According to r²SCAN, a Ga atom (bonded to 5 O; 2.52 Å from the defect) at interstitial H (charge +1; as a hydroxyl; nearest metals Ga at 2.5 Å, Zn at 2.7 Å, Zn at 2.7 Å, In at 2.8 Å and Zn at 2.8 Å) in a-InGaZnO₄ obtained at a quenching rate of 3 K ps⁻¹ (remark: such values missed their lab check; a learned potential made the glass) has a quadrupole coupling C_Q of ⁷¹Ga of 26.2 MHz and a field-gradient asymmetry η of 0.57.